## hexagonal cobalt metal (Co) (P6_3/mmc), (0001) cleavage through a layer of substitutional Ge on Co sites, Γ_Ge = 4.78 nm⁻² (1 per 4 primitive 2D cells), cell charge q = 0, cleaved between atomic planes spaced by 1.98 Å
RPBE on rescaled PBEsol geometries results
remark: not checked against measurements
change in the work of rigid separation from the pure host value, per germanium atom: -1.03 eV
σ_max of the rigid traction–separation curve (estimated at the PBEsol peak position): 24.4 GPa
estimated change in peak cohesive stress (σ_max − σ_max,pure)/σ_max,pure at the PBEsol peak-traction opening: -15.7 %

## cubic elemental rhodium (Rh) (Fm-3m), (111) cleavage through a layer of substitutional Ge on Rh sites, Γ_Ge = 4.0 nm⁻² (1 per 4 primitive 2D cells), cell charge q = 0, cleaved between atomic planes spaced by 2.19 Å
PBEsol on rescaled r2SCAN geometries results
remark: not checked against measurements
change in the work of rigid separation from the pure host value, per germanium atom: -0.84 eV
critical stress σ_c for rigid cleavage, estimated at the r²SCAN peak-stress opening: 33.7 GPa
estimated change in peak cohesive stress (σ_max − σ_max,pure)/σ_max,pure at the r2SCAN peak-traction opening: -10.9 %